| crystal | space group | case | theory | computed energy band gap [eV] | measured |
|---|---|---|---|---|---|
| Ba3HfZr2O9 | P-3m1 | - | GW (G0W0 from r2SCAN) | 4.94 | - |
| monoclinic CoIr3Pt8 | C2/m, #12 | - | AM05 | 0.00 | - |
| tetragonal lutetium monotelluride | P4/nmm, #129 | - | DFT (r2SCAN) | 0.00 | - |
| Al2O3 | R-3 | - | r2SCANh | 7.81 | Al2O3 (sapphire, R-3c): band gap = 9.25 eV |
| monoclinic InGaAlSb3 | Cc, #9 | - | hybrid DFT (HSE06) | 1.05 | - |
| tetragonal AgY2AsTe2 | I-4m2, #119 | with the lattice vectors of AgIn2AsTe2 | hybrid DFT (HSE06) | 1.06 | - |
| trigonal HfZrS4 | P-3m1, #164 | under biaxial strain of +2.25% in the (0001) plane | HSE06+D3(BJ) | 1.79 | - |
| tetragonal MnRe3Ga4Si4 | I4mm, #107 | - | DFT (LDA) | 0.00 | - |
| trigonal RbNaPtC2 | P3m1, #156 | - | DFT-PBEsol | 0.58 | - |
| cubic SrCaSc4O8 | F-43m, #216 | under biaxial strain of +2.25% in the (110) plane | r2SCANh | 5.05 | - |
| cubic Ag3SO4F | P-43m, #215 | uniaxial strain ∥ [110]: -3%, transverse dimensions constant | DD-RSH-CAM | 4.73 | - |
| zinc blende SiGe | F-43m, #216 | uniaxial strain ε = +2.25% along [110] | PBE0 | 1.54 | Si0.5Ge0.5 (alloy, amorphous): optical gap = 1.43 eV (film, hydrogenated a-Si,Ge:H, about 50 at.% Ge, magnetron sputtered, Tauc plot) |
| tetragonal CsMg2Cd2As3 | P4mm, #99 | - | M05-2X | 3.74 | - |
| orthorhombic Ba4BiTaO8 | Cmmm, #65 | - | GW (G0W0 from r2SCAN) | 2.92 | - |
| orthorhombic bromine pentafluoride | Cmc21, #36 | - | GW (G0W0 from r2SCAN) | 7.52 | - |
| Zn2CdAl2 | I4/mmm | - | DFT (r2SCAN) | 0.00 | - |
| tetragonal Ga4N2PAs | P-42m, #111 | - | DFT (LDA) | 0.00 | - |
| SrMgZnGa2 | I-4m2 | +1.5% biaxial strain in the (110) plane | hybrid DFT (HSE06) | 0.00 | - |
| triclinic YSc5WO12 | P1, #1 | under biaxial strain of -2% in the (001) plane | DD-r2SCANH | 5.41 | - |
| BaLa2Ag3 | P4/mmm | - | r2SCAN+SOC | 0.00 | - |
| trigonal MgPb2SSe2 | P-3m1, #164 | - | hybrid DFT (HSE06) | 1.01 | - |
| monoclinic Sn2GeSi | C2, #5 | - | DFT-PBEsol | 0.00 | - |
| trigonal MgZn5O6 | P-3m1, #164 | external pressure of 6 GPa | DFT (LDA) | 1.47 | - |
| tetragonal ScGaAlN3 | I4mm, #107 | under biaxial strain of +4.5% in the (110) plane | DFT (r2SCAN) | 1.26 | - |